First-principles data

Calculations on VLiK2O4 (C2/m, #12) with r²SCAN yield a density of 2.77 g/cm³, a decomposition energy ΔE_d (compound minus competing phases) of -28 meV atom⁻¹ and an E_coh per atom of 4.86 eV atom⁻¹.
Calculations on Co2YB6 (Immm, #71) with r²SCAN yield a density of 5.72 g/cm³, a decomposition energy ΔE_d (compound minus competing phases) of 40 meV atom⁻¹, an E_coh per atom of 6.09 eV atom⁻¹ and a total DOS at the Fermi energy of 0.26 per eV per atom.
With r²SCAN, we obtain for Zr3Mn2 (I4/mmm) (no spin) a density of 7.24 g/cm³, an E_coh per atom of 4.57 eV atom⁻¹ and a total DOS at the Fermi energy of 0.793 per eV per atom.
Calculations on TcCrMn2O6 (P1, #1) with r2SCAN+U yield a density of 5.60 g/cm³.